Crystal & Symmetry & Functional & Remark & Result \\
\hline
Y₃CuSnS₇ & P6₃ & r²SCAN shifted to the HSE06 gap & - & theoretical onset above band gap 0.22 eV; onset of direct absorption at 10 per μm 3.17 eV; direct absorption at 589 nm 0.00 per μm; efficiency of an ideal solar cell 0.5 μm thick by direct absorption 7.4 % \\
Pd3GeBi2 & Cmc21 & r²SCAN & - & electrons per atom (filled shells, Bi 6s) 1.8; band centre from the Fermi level (filled shells, Bi 6s) -11.10 eV; electrons per atom (filled shells, Bi 6p) 3.1; band centre from the Fermi level (filled shells, Bi 6p) -3.37 eV \\
Ca₂Ag₂Ga₃ & C2/m & r²SCAN & - & absorption of a small sphere in water (400 to 700 nm) 19 μm²/μm³; absorption of a small sphere in water (700 to 1350 nm) 4.9 μm²/μm³ \\
Ba₂AgAu₄Si₃ & P4̄m2 & r²SCAN & - & formation energy -0.46 eV/atom \\
RaSr₃F₈ & Pm3̄m & r²SCAN shifted to the HSE06 gap & - & onset of direct absorption at 10 per μm 9.17 eV; direct absorption at 589 nm 0.00 per μm; efficiency of an ideal solar cell 0.5 μm thick by direct absorption 0.0 % \\
Cu₂InTe₃ & Cc & r²SCAN+rVV10 & - & elastic constant (C46) -5.8 GPa \\
NdCrOS₂ & C2/m & r²SCAN & - & formation energy -2.23 eV/atom \\
TaNbGaB & P3̄m1 & r²SCAN & - & states at the Fermi level 0.22 per eV per atom \\
Sr₂MgIn₇ & P4̄m2 & r²SCAN & - & permittivity at 633 nm (ε1) -3.2; permittivity at 633 nm (ε2) 29 \\
Rb₂RuBrCl₅ & I4mm & r²SCAN+rVV10 & - & electron mass (in the ab plane) 18 m_e; electron mass (along c) 9.5 m_e \\
CaPd₂Sn₂ & P4/nmm & r²SCAN & - & plasma frequency 5.23 eV; rms Fermi velocity 7.41 ×10⁵ m/s; resistivity times mean free path 13.6 ×10⁻¹⁶ Ω m²; lowest plasma frequency 3.57 eV; highest plasma frequency 5.89 eV; resistivity times mean free path along best axis 10.5 ×10⁻¹⁶ Ω m² \\
Cu₃Sn₄ & R3̄m & r²SCAN & metallic, and in good metals electrons carry most of the heat & electronic thermal conductivity by Wiedemann Franz at 300 K 82 W/(m K); bulk over shear modulus 2.63; longitudinal sound speed 3.94 km/s; transverse sound speed 1.98 km/s; mean sound speed 2.22 km/s; Debye temperature 243 K; minimum lattice thermal conductivity 0.60 W/(m K) \\
Ba4Ru2WO12 & R3m & r²SCAN & - & electrons per atom (filled shells, Ba 5p) 5.9; band centre from the valence band top (filled shells, Ba 5p) -11.30 eV; electrons per atom (filled shells, Ru 4d) 5.6; band centre from the valence band top (filled shells, Ru 4d) -4.43 eV; electrons per atom (filled shells, W 5d) 3.1; band centre from the valence band top (filled shells, W 5d) -5.16 eV \\
NaTl₂RhF₆ & Fm3̄m & r²SCAN & - & elastic constant (C11) 95.1 GPa; elastic constant (C12) 30.9 GPa; elastic constant (C44) 18.2 GPa \\
CuZnGaF6 & P-31c & r²SCAN & - & interband ε2 (3 eV) 0.31; interband ε2 (5 eV) 0.24 \\
LaSc₂Pt₄Al & R3̄m & r²SCAN & - & shear modulus 33.3 GPa; Young's modulus 90.6 GPa; Poisson ratio 0.36; density 11.1 g/cm³; hydrostatic bulk modulus 103 GPa; universal anisotropy index 0.52 \\